Simulation summary

K$_2$Al$_3$Ga$_3$ (space group R3m) by r2SCAN meta-GGA (remark: doubtful: it includes the strain energy of another functional's geometry) -> E$_{form}$ 0.36 eV/atom
KBiZr$_2$O$_6$ (space group Pmm2) by DFT (PBE) (remark: doubtful) -> E$_{form}$ -2.62 eV/atom
WNb$_2$CN$_2$ (space group C2) by DFT (PBE) (remark: doubtful: it includes the strain energy of another functional's geometry) -> E$_{form}$ -0.76 eV/atom
PbTiCO (space group P3m1) by rev-vdW-DF2 -> E$_{form}$ -0.58 eV/atom
YPbPI2 (space group #187) by PET-OMAD-S+D3(BJ) (machine-learned potential) -> E$_{form}$ -0.57 eV/atom
LiAlIr$_4$O$_8$ (space group F$\bar{4}$3m) by MACE-MPA-0 (machine-learned potential) -> E$_{form}$ -1.11 eV/atom
SrCaNb$_2$O$_6$ (space group P4/mmm) by DFT (PBE) -> E$_{form}$ -2.81 eV/atom
Mo$_5$RuAl$_2$ (space group P$\bar{4}$m2) by DFT (PBE) (remark: doubtful: it includes the strain energy of another functional's geometry) -> E$_{form}$ -0.22 eV/atom
Sr$_2$AlNbO$_6$ (space group P4/mmm) by PBE+rVV10L (remark: doubtful: it includes the strain energy of another functional's geometry) -> E$_{form}$ -2.98 eV/atom
Ga$_3$Al$_3$N$_5$P (space group Cm) by PET-OMAD-S (machine-learned potential) -> E$_{form}$ -0.79 eV/atom
WMoSe$_4$, two-dimensional crystal by r2SCAN meta-GGA (remark: doubtful: it includes the strain energy of another functional's geometry) -> E$_{form}$ -0.67 eV/atom
TaW2Re (space group F-43m) by r2SCAN meta-GGA -> E$_{form}$ -0.18 eV/atom